Calculated properties

According to harmonic transition-state theory on RPBE//rev-vdW-DF2, the reaction Ni(tmeda)Cl2* + Al(C2H5)3* → Ni(tmeda)Cl* + Al(C2H5)3Cl* on Al/Ni-terminated NiAl(110) (tmeda: tetramethylethylenediamine) (remark: only an estimate, as no saddle converged; further bonds break past the saddle) has a log10 of the forward rate constant in s⁻¹ (200 °C, per site at unit coverages) of 5.9, a log10 of the forward rate constant in s⁻¹ (300 °C, per site at unit coverages) of 7.0, a log10 of the forward rate constant in s⁻¹ (400 °C, per site at unit coverages) of 7.7 and a log10 of the backward rate constant in s⁻¹ (300 °C, per site at unit coverages) of 1.5. According to CCSD(T)//ωB97X-D3(BJ), the gas-phase dissociative electron attachment e⁻ + BCl2(OMe) → BCl(OMe) + Cl⁻ (remark: not checked against measurements) has a thermochemical threshold energy at 0 K of 1.61 eV. At the r²SCAN+rVV10//rev-vdW-DF2 level, the reaction MoF5* → MoF4* + F* on Si-terminated tetragonal MoSi2(112) precovered with 7.3 H per nm² (1.24 nm² cell) (remark: the same calculation in rev-vdW-DF2 missed its lab check on clean surfaces' barriers; the layer rearranges into a higher form than its reference, and a lower one may exist; no saddle, as the path falls straight to the products; further bonds break past the saddle) shows an energy of the proposed path's top relative to the gas-phase reactant of -2.57 eV. At the r²SCAN+rVV10//rev-vdW-DF2 level, the reaction Ru(cymene)(chd)* → Ru(cyclo[CH2CHCHCHCHCH])(cymene)* + H* on Ru(10-11) (chd: 1,3-cyclohexadiene, cymene: p-cymene) (remark: this method puts whole depositions too far uphill) shows a reaction energy (each species adsorbed separately) of -3.86 eV.